Calculated properties

## Cr3Ni intermetallic [Pm-3n], +0.5% biaxial strain in the (001) plane
r²SCAN results
ρ: 8.050 g cm⁻³
mean NN distance: 2.289 angstrom
shortest Ni–neighbor distance in the first coordination shell: 2.484 angstrom
longest Ni bond length in the first coordination shell: 2.497 angstrom
ε⊥ (normal to the (001) plane): -0.320 %

## AlInN2 [P3m1]
GW (G₀W₀@LDA) results
computed lowest direct bandgap: 2.013 eV
lab value: Al0.5In0.5N (alloy, wurtzite, P63mc): optical gap = 2.56 eV (film, sputtered on sapphire, degenerate n-type 10^20-10^21 cm-3, Burstein-Moss shifted)

## C14H6Br2O2 [P-1], at 2 GPa
rVV10 results
remark: doubtful
conduction-band effective mass: 2.73 m_e

## C34H16 [P21/c], -2.25% biaxial strain in the (001) plane, other dimensions held
HSE06+D3 results
conduction-band effective mass: 1.14 m_e